1. tetragonal CoPdTiZn [P4mm, no. 99]: r2SCAN meta-GGA mean interband ε2 from 800 to 2500 nm 22
2. rhombohedral Al$_{8}$NbY$_{3}$ [R3m, no. 160]: r2SCAN meta-GGA field gradient Vzz (Nb) -0.08 ×10²¹ V/m², field gradient's asymmetry (Nb) 0.00, quadrupole coupling size (Nb) 0.631 MHz, highest NQR line (Nb) 0.105 MHz
3. Ba5Sr3 [Pmm2]: r2SCAN meta-GGA formation energy -0.05 eV/atom
4. tetragonal AgCu$_{2}$S$_{4}$Ta [I$\bar{4}$2m, no. 121]: r2SCAN shifted to the HSE06 gap refractive index at 589 nm (across c) 3.37, refractive index at 589 nm (along c) 3.87